Calculated properties

wurtzite zinc oxide, vacancy–Li defect pair (Va_O–Li_Zn), charge +1
functional: DFT-r2SCAN
remark: such values missed their lab check
initial-state chemical shift of the oxygen 1s binding energy for one atom 2.3 Å from the centre of the defect, referenced to the perfect lattice: -0.25 eV
initial-state O 1s core-level shift (CLS) in binding energy vs. pristine bulk, mean over 2 atoms 2.4 Å from the defect centre: -0.30 eV
initial-state chemical shift of the oxygen 1s binding energy for one atom 3.4 Å from the centre of the defect, referenced to the perfect lattice: 0.67 eV
initial-state O 1s core-level shift (CLS) in binding energy vs. pristine bulk, mean over 2 atoms 3.5 Å from the defect centre: 0.66 eV
initial-state O 1s core-level shift (CLS) in binding energy vs. pristine bulk, mean over 2 atoms 4.3 Å from the defect centre: 0.70 eV

monoclinic hafnium oxide, vacancy–N defect pair (Va_O–N_O), charge +3, on the O site with 3 Hf at 2.04 to 2.14 Å
functional: DFT-r2SCAN
remark: such values missed their lab check
initial-state chemical shift of the oxygen 1s binding energy for one atom 2.2 Å from the centre of the defect, referenced to the perfect lattice: 2.22 eV
initial-state chemical shift of the oxygen 1s binding energy for one atom 2.3 Å from the centre of the defect, referenced to the perfect lattice: 1.01 eV
initial-state O 1s core-level binding-energy shift relative to the perfect crystal (single atom 2.7 Å from the defect center, lower value of the 2 inequivalent sites at that distance): 0.47 eV
O 1s BE shift vs. defect-free bulk in the initial-state approximation (single atom 2.7 Å from the defect centre, higher-valued of 2 environments at this distance): 0.65 eV
initial-state chemical shift of the oxygen 1s binding energy for one atom 2.9 Å from the centre of the defect, referenced to the perfect lattice: 1.02 eV
initial-state chemical shift of the oxygen 1s binding energy for one atom 3.0 Å from the centre of the defect, referenced to the perfect lattice: 0.48 eV

InGaZnO4 (P2/m), Pt on Ga's site, Ga and Zn ordered in rows, charge +1
functional: DFT-r2SCAN
remark: such values missed their lab check
initial-state ΔE_B(O 1s) w.r.t. perfect crystal (one atom at r = 2.0 Å from defect center, 4th highest value of 4 site types at this r): 0.87 eV
O 1s binding-energy shift from the defect-free crystal in the initial-state approximation (average of 2 atoms 2.0 Å from the defect center, 3rd highest shift of 4 distinct groups at that distance): 0.98 eV
initial-state O 1s core-level binding energy shift relative to the pristine crystal for an atom 2.0 Å from the defect center (2nd highest value among 4 inequivalent site types at that distance): 1.46 eV
oxygen 1s initial-state core-level shift (CLS) in binding energy with respect to the pristine crystal, for the one atom with the highest value among 4 inequivalent types 2.0 Å from the center of the defect: 1.73 eV
initial-state chemical shift of the oxygen 1s binding energy for one atom 3.6 Å from the centre of the defect, referenced to the perfect lattice: 0.38 eV

tetragonal tin monoxide, vacant Sn site, charge -2
functional: DFT-r2SCAN
remark: such values missed their lab check
initial-state O 1s core-level shift (CLS) in binding energy vs. pristine bulk, mean over 4 atoms 2.5 Å from the defect centre: -0.97 eV

anatase TiO2 (I41/amd), N on O's site next to interstitial H, charge 0
functional: DFT-r2SCAN
remark: such values missed their lab check
initial-state O 1s core-level shift (CLS) in binding energy vs. pristine bulk, mean over 2 atoms 2.4 Å from the defect centre: -0.06 eV
initial-state O 1s core-level shift (CLS) in binding energy vs. pristine bulk, mean over 3 atoms 2.7 Å from the defect centre: -0.03 eV
initial-state chemical shift of the oxygen 1s binding energy for one atom 2.9 Å from the centre of the defect, referenced to the perfect lattice: 0.04 eV
initial-state O 1s core-level shift (CLS) in binding energy vs. pristine bulk, mean over 2 atoms 3.1 Å from the defect centre: -0.01 eV
initial-state O 1s core-level shift (CLS) in binding energy vs. pristine bulk, mean over 2 atoms 3.3 Å from the defect centre: 0.08 eV

wurtzite beryllium oxide, vacant Be site, charge -2
functional: DFT-r2SCAN
remark: such values missed their lab check
average initial-state O 1s core-level shift (CLS, binding-energy scale) from pristine bulk for 3 atoms in the shell 1.8 Å from the defect center, lower in value of the shell's 2 environments: -2.88 eV
O 1s BE shift vs. defect-free bulk in the initial-state approximation (single atom 1.8 Å from the defect centre, higher-valued of 2 environments at this distance): -2.79 eV

periclase (magnesium oxide), Al replacing Mg, charge +1
functional: DFT-r2SCAN
remark: such values missed their lab check
initial-state O 1s core-level shift (CLS) in binding energy vs. pristine bulk, mean over 6 atoms 2.0 Å from the defect centre: 0.80 eV

HfZrO4 (Pc), Y on Hf's site, polar orthorhombic phase, Hf and Zr in alternate (001) planes, charge -1
functional: DFT-r2SCAN
remark: such values missed their lab check
initial-state O 1s core-level binding-energy shift relative to the perfect crystal (single atom 2.2 Å from the defect center, lower value of the 2 inequivalent sites at that distance): -0.45 eV
O 1s BE shift vs. defect-free bulk in the initial-state approximation (single atom 2.2 Å from the defect centre, higher-valued of 2 environments at this distance): -0.37 eV
O 1s binding-energy shift from the defect-free crystal in the initial-state approximation (average of 2 atoms 2.3 Å from the defect center, 3rd highest shift of 3 distinct groups at that distance): -0.39 eV
initial-state O 1s BE shift vs. pristine bulk (2-atom average, 2.3 Å from defect center, 2nd highest value of 3 site types there): -0.34 eV
oxygen 1s initial-state core-level shift (CLS) in binding energy with respect to the pristine crystal, for the one atom with the highest value among 3 inequivalent types 2.3 Å from the center of the defect: -0.26 eV
initial-state chemical shift of the oxygen 1s binding energy for one atom 3.2 Å from the centre of the defect, referenced to the perfect lattice: -0.09 eV